Calculated properties

Q: What does DFT-r2SCAN give for the (010) surface of Ti2FeSi2 in C2/m (ending in Ti2FeSi2 over Ti2FeSi2)?
A: The local magnetic moment of the topmost Fe atoms is 2.48 μ_B.

Q: What does DFT-r2SCAN give for the (010) face of orthorhombic Cl3Gd2N in #60 (outermost layer 0.5 Cl (out of NCl), subsurface Gd, Cl, NCl0.5 (out of NCl) and Cl)?
A: The local magnetic moment of the topmost Gd atoms is 6.83 μ_B.

Task: estimate the DFT-r2SCAN result for the (11-3) surface of AgSbAsO6 in C2/c (ending in O over half a plane of Ag, AsO2 and O).
Answer: local magnetic moment of the topmost Ag atoms 0.01 μ_B

Q: What does DFT-r2SCAN give for the (001) face of monoclinic B4Ce2Ni5 in #12 (outermost layer a half layer of Ni, subsurface Ce)?
A: The local magnetic moment of the topmost Ce atoms is 0.93 μ_B.

Task: estimate the r2SCAN+rVV10 result for the (001) face of monoclinic CCPSe in #5 (outermost layer 3 Se, subsurface P).
Answer: local magnetic moment of the topmost Cr atoms 2.92 μ_B

Task: estimate the DFT-r2SCAN result for the (100) surface of Mg3MnNi2 in Fd-3m (ending in half a plane of Mn over 2 Ni).
Answer: local magnetic moment of the topmost Mn atoms 4.01 μ_B and local magnetic moment of the topmost Ni atoms 0.52 μ_B

Q: What does DFT-r2SCAN give for the (0001) face of trigonal AsCoNiO6 in #163 (outermost layer a half layer of Ni, subsurface 3 O)?
A: The local magnetic moment of the topmost Ni atoms is 1.52 μ_B and the local magnetic moment of the topmost Co atoms is 0.95 μ_B.

Q: What does DFT-r2SCAN give for the (01-12) surface of Ba3CaRu2O9 in P-3m1 (ending in half a plane of O over BaRu)?
A: The local magnetic moment of the topmost Ru atoms is 0.41 μ_B.

Q: What does r2SCAN+U give for the (100) surface of Sr2NiTeO6 in Fm-3m (ending in half a plane of Sr2O2 over NiTeO4, Sr2O2 and NiTeO4)?
A: The local magnetic moment of the topmost Ni atoms is 1.64 μ_B.

Q: What does DFT-r2SCAN give for the (001) face of orthorhombic Al2CoGa in #63 (outermost layer Al, subsurface CoGa)?
A: The local magnetic moment of the topmost Co atoms is 0.64 μ_B.

Q: What does DFT-r2SCAN give for the (10-11) face of C14 Co2Mg (outermost layer a half layer of Co, subsurface MgCo)?
A: The local magnetic moment of the topmost Co atoms is 1.97 μ_B.

Q: What does DFT-r2SCAN give for the (0001) face of 1T-lithium vanadium disulfide (outermost layer a half layer of Li, subsurface S)?
A: The local magnetic moment of the topmost V atoms is 1.62 μ_B.